Calculated properties

Calculations on interstitial Si in alpha-quartz SiO2 (P3221) (charge +2, C1 symmetry, local vibrational mode: the highest of 3 found about its light atoms, mostly of atoms other than the defect's Si, in a phonon gap) with HSE06 at r2SCAN's lattice (remark: its lab check passed, but had no case like this; further local modes may be missing) yield a harmonic wavenumber of 1041 cm-1.
With r2SCAN+rVV10, we obtain for the band of the antisymmetric C-H stretch of CH3 bonded to Si (2 modes per cell) at the reacting site after the step SiH3CH3(g) → SiH2CH3* + H* (at two bonded surface atoms (bare Si and bare Si)) on Si(110) surface with all other sites capped by H (cell area 1.3 nm²) (remark: the product may have lower forms) a harmonic wavenumber (intensity-weighted mean) of 3108 cm-1, an anharmonic wavenumber (Morse estimate) of 2980 cm-1 and a harmonic wavenumber with D in place of H of 2300 cm-1.